First-principles data

* coherent epitaxial V film on Pt(110): rev-vdW-DF2 (remark: the same calculation in r2SCAN+rVV10 missed its lab check on wetting) ΔEf (ML 1) per atom vs. unstrained bulk metal, negative for wetting -0.84 eV, layer 2 addition energy per atom, relative to the equilibrium bulk metal 0.61 eV, layer 3 addition energy per atom, relative to the equilibrium bulk metal -0.40 eV, energy per unit area to cover the bare substrate with one monolayer taken from the bulk metal -1.21 J/m², energy of the substrate-capped first monolayer relative to the uncapped overlayer, per film atom -0.56 eV
* Mo((CH3)3CN)2(HN(CH3)2)(N(CH3)2)(NH) adsorbed on Mo/N-terminated β-Mo2N(001): optB88-vdW//rev-vdW-DF2 (remark: the same calculation in rev-vdW-DF2 missed its lab check) ΔEf [Mo(s), CH₄(g), NH₃(g), H₂(g) reference] 4.82 eV
* Ag₂Sr [Imma, No. 74], r2SCAN-relaxed structure, a < b < c: HSE06 ρ₀λ product along a (constant mean free path approximation) 15.3 ×10⁻¹⁶ Ω m², (ρ₀λ)_b, constant mean free path 22.1 ×10⁻¹⁶ Ω m², c-axis ρ₀λ figure of merit in the constant-mean-free-path approximation 18.1 ×10⁻¹⁶ Ω m², resistivity times electron mean free path (same λ for all states, from the directional mean of the conductivity) 18.1 ×10⁻¹⁶ Ω m²
* silicon nitride wet-etch step in which water, aided by HF, cleaves the Si-N bond of the model cluster Si(OH)₃-N(SiH₃)₂ in aqueous solution, 3 added explicit waters, c(etchant) = 1 mol/L, along the associative path: LC-ωPBE-D3(BJ)/SMD//B3LYP-D4 (remark: this method missed its lab check; the change with temperature is unreliable; ωB97M-V's Si-N barriers are far below those from measured etch rates) log10 of the Eyring rate constant per bond (s⁻¹) at 80 °C and 1 M etchant -1.4
* BN [F-43m, No. 216], vacancy Frank partial, b = 1/3⟨111⟩, line direction ⟨110⟩, stacking fault on (111), lowest-energy core structure found, dislocation dipole array with core separation 12 Å: r2SCAN (remark: not checked against measurements) coefficient of ln(R/rc) in the elastic energy per unit length 1.013 eV/Å, volume change per unit dislocation length, B/N core average 2.5 Å³/Å
* AsTa [I4₁md, No. 109], unsupported nanowire of diameter 1.28 nm with its axis along [110], made, modeled as a periodic Ta₁₈As₁₈ cell of 36 atoms: RPBE on rescaled r²SCAN geometries (remark: not checked against measurements; partly reconstructed from the ideal cut) energy per atom relative to the bulk crystal at 0 K 0.431 eV/atom, (E − E_bulk)/A at 0 K (A the nominal surface area) 1.25 J/m²
* amorphous In-Zn oxide (In:Zn = 1:3), Zn atom (with a share of the trapped electrons; neighbours O at 1.93, 1.95 and 2.08 Å; nearest metal Zn at 2.44 Å; 1.69 Å from the defect) at an O vacancy holding one H (charge -1; as H on metal; the missing O was bonded to 4 Zn; nearest metals Zn at 1.3 Å, Zn at 1.7 Å, Zn at 1.7 Å, Zn at 2.8 Å and In at 3.3 Å): r²SCAN ΔSCF (remark: not checked against measurements; a learned potential made the glass; it may ionize in a larger cell; metals trap two of the electrons, and in HSE06 such forms are almost never as stable as charge +1; includes a lasting rearrangement of the glass; without the cell's charged background, about 0.2 eV higher per unit of positive charge) Zn 2p core-level shift (CLS) from the mean Zn binding energy in the pristine film -0.24 eV
* SiO₂(101) (α-cristobalite, 4.9 single silanols/nm²), band of the C-C stretch of CH bonded to two C (mixed with the bend of CH bonded to two C; the highest in wavenumber of 4 such; 2 modes per cell) at the reacting site after the step O-H* + SiPh(OMe)3 → O-SiPh(OMe)2* + MeOH, simulation cell of 1.6 nm²: rev-vdW-DF2 (remark: not checked against measurements; the product may have lower forms) per-cell infrared absorption intensity for light polarized normal to the surface 3.0 km/mol
* Si₂W(001) surface [I4/mmm, No. 139], outer planes as cut: Si/W/Si/Si at depths of 0.0/1.3/2.6/3.9 Å, axes: 3.2 × 3.2 × 7.9 Å: optB88-vdW//rev-vdW-DF2 (remark: not checked against measurements) surface energy σ 2.44 J/m²
* 3R-InSe, nitrogen on the selenium site, substitutional site 3a, coordination number 3 with In ligands, mean bond length at the site 2.65 Å: HSE06 (remark: not checked against measurements) acceptor ionization energy (0/−) 0.30 eV, transition level ε(0/−) measured down from the CBM 0.86 eV
* the gas-phase reaction Ta(NtBu)(NMe2)3 → Ta(NtBu)H(NMe2)2 + MeN=CH2: ωB97M(2)//PBE0-D3(BJ) (remark: not checked against measurements) reaction enthalpy change, ΔH_rxn (298 K) 186.2 kJ mol⁻¹
* gas-phase dissociative electron attachment e⁻ + MeN=CH2 → CH2NCH2 + H⁻, parent molecule: N-methylmethanimine: PBE0-D3(BJ)//ωB97X-D3(BJ) (remark: not checked against measurements) thermodynamic threshold energy at 0 K 2.95 eV